Simulation summary

When orthorhombic CaReO3 [Imm2, no. 44] is calculated with DFT-r2SCAN, the quadrupole coupling size (Re) is 1352 MHz and the highest NQR line (Re) is 363 MHz.
When ZnIn2GaSn2 [Ibam] is calculated with DFT-r2SCAN, the quadrupole coupling size (In) is 53.9 MHz, the highest NQR line (In) is 8.41 MHz, the field gradient Vzz (Ga) is -0.28 ×10²¹ V/m², the field gradient's asymmetry (Ga) is 0.34, the quadrupole coupling size (Ga) is 1.17 MHz and the highest NQR line (Ga) is 0.596 MHz.
When orthorhombic SrFe2OS2 [Pmmn, no. 59] is calculated with DFT-r2SCAN, the quadrupole coupling size (S) is 5.76 MHz and the highest NQR line (S) is 3.04 MHz.
We ran DFT-r2SCAN on orthorhombic SrPt5As2 [Immm, no. 71] and found that its quadrupole coupling size (As) is 92.8 MHz and its highest NQR line (As) is 46.6 MHz.
When BaTiPdAs2 [I-4m2] is calculated with DFT-r2SCAN, the quadrupole coupling size (Ti) is 19.5 MHz, the highest NQR line (Ti) is 4.19 MHz, the field gradient Vzz (As) is 8.69 ×10²¹ V/m², the field gradient's asymmetry (As) is 0.62, the quadrupole coupling size (As) is 65.4 MHz and the highest NQR line (As) is 34.7 MHz.
We ran DFT-r2SCAN on monoclinic Ca2MgMnSe4 [P2/m, no. 10] and found that its quadrupole coupling size (Mn) is 3.45 MHz and its highest NQR line (Mn) is 1.03 MHz.
When tetragonal CaLa2GaN [P4/mmm, no. 123] is calculated with r2SCAN+rVV10, the quadrupole coupling size (La) is 131 MHz, the highest NQR line (La) is 27.9 MHz, the field gradient Vzz (Ga) is 0.60 ×10²¹ V/m², the field gradient's asymmetry (Ga) is 0.00, the quadrupole coupling size (Ga) is 2.47 MHz and the highest NQR line (Ga) is 1.24 MHz.
When orthorhombic SrCu2SnSe4 [I222, no. 23] is calculated with r2SCAN+rVV10, the quadrupole coupling size (Cu) is 41.2 MHz, the highest NQR line (Cu) is 20.7 MHz, the field gradient Vzz (Sn) is 0.43 ×10²¹ V/m², the field gradient's asymmetry (Sn) is 0.30, the field gradient Vzz (Se) is 26.6 ×10²¹ V/m² and the field gradient's asymmetry (Se) is 0.52.
When TaNbGe2As2 [P4mm] is calculated with DFT-r2SCAN, the quadrupole coupling size (Nb) is 52.5 MHz, the highest NQR line (Nb) is 8.75 MHz, the field gradient Vzz (Ge) is -12.4 ×10²¹ V/m², the field gradient's asymmetry (Ge) is 0.08, the quadrupole coupling size (Ge) is 59.0 MHz and the highest NQR line (Ge) is 9.82 MHz.
We ran r2SCAN+rVV10 on monoclinic Ba8Pd2Cu [C2/m, no. 12] and found that its quadrupole coupling size (Cu) is 24.0 MHz and its highest NQR line (Cu) is 12.1 MHz.
When orthorhombic BaIrCuAl5 [Imm2, no. 44] is calculated with DFT-r2SCAN, the quadrupole coupling size (Cu) is 4.33 MHz and the highest NQR line (Cu) is 2.26 MHz.
We ran r2SCAN+rVV10 on monoclinic C15H16INO3 [P21, no. 4] and found that its quadrupole coupling size (I) is 1850 MHz and its highest NQR line (I) is 554 MHz.
We ran DFT-r2SCAN on tetragonal Sr4InO5 [I4, no. 79] and found that its quadrupole coupling size (In) is 190 MHz and its highest NQR line (In) is 31.6 MHz.
We ran r2SCAN+rVV10 on orthorhombic CsHI [Immm, no. 71] and found that its quadrupole coupling size (H) is 0.210 MHz, its highest NQR line (H) is 0.159 MHz, its field gradient Vzz (I) is -0.96 ×10²¹ V/m², its field gradient's asymmetry (I) is 0.43, its quadrupole coupling size (I) is 16.0 MHz and its highest NQR line (I) is 4.65 MHz.
We ran DFT-r2SCAN on monoclinic RbBiO2 [C2/c, no. 15] and found that its quadrupole coupling size (Bi) is 659 MHz, its highest NQR line (Bi) is 102 MHz, its field gradient Vzz (O) is 8.00 ×10²¹ V/m², its field gradient's asymmetry (O) is 0.41, its quadrupole coupling size (O) is 4.95 MHz and its highest NQR line (O) is 1.44 MHz.
We ran DFT-r2SCAN on orthorhombic LaNi2PN [Cmcm, no. 63] and found that its quadrupole coupling size (N) is 2.84 MHz and its highest NQR line (N) is 2.34 MHz.
When monoclinic CaLaCoNbO6 [Pc, no. 7] is calculated with r2SCAN+U, the quadrupole coupling size (La) is 54.4 MHz, the highest NQR line (La) is 11.6 MHz, the field gradient Vzz (Co) is 10.1 ×10²¹ V/m², the field gradient's asymmetry (Co) is 0.39, the quadrupole coupling size (Co) is 102 MHz and the highest NQR line (Co) is 21.6 MHz.
We ran DFT-r2SCAN on monoclinic CuCoS4 [P21/c, no. 14] and found that its quadrupole coupling size (Co) is 23.3 MHz and its highest NQR line (Co) is 4.91 MHz.
When Sr2CoOsO6 [P-1] is calculated with r2SCAN+U, the quadrupole coupling size (Co) is 94.5 MHz and the highest NQR line (Co) is 20.0 MHz.
When tetragonal CaLa4N4 [I4/m, no. 87] is calculated with DFT-r2SCAN, the quadrupole coupling size (La) is 72.5 MHz, the highest NQR line (La) is 15.5 MHz, the field gradient Vzz (N) is -1.67 ×10²¹ V/m², the field gradient's asymmetry (N) is 0.88, the quadrupole coupling size (N) is 0.824 MHz and the highest NQR line (N) is 0.800 MHz.
When ScTaNb4 [P-1] is calculated with DFT-r2SCAN, the quadrupole coupling size (Ta) is 794 MHz and the highest NQR line (Ta) is 164 MHz.
We ran DFT-r2SCAN on tetragonal LiCaMnH8 [I-4, no. 82] and found that its quadrupole coupling size (Ca) is 1.27 MHz, its highest NQR line (Ca) is 0.272 MHz, its field gradient Vzz (Mn) is 7.15 ×10²¹ V/m², its field gradient's asymmetry (Mn) is 0.00, its quadrupole coupling size (Mn) is 57.1 MHz and its highest NQR line (Mn) is 17.1 MHz.
When Zr6VSb2 [P-62m] is calculated with DFT-r2SCAN, the quadrupole coupling size (Sb) is 22.8 MHz and the highest NQR line (Sb) is 6.74 MHz.
When trigonal RbYMgBr6 [P-31c, no. 163] is calculated with r2SCAN+rVV10, the quadrupole coupling size (Br) is 73.4 MHz and the highest NQR line (Br) is 37.4 MHz.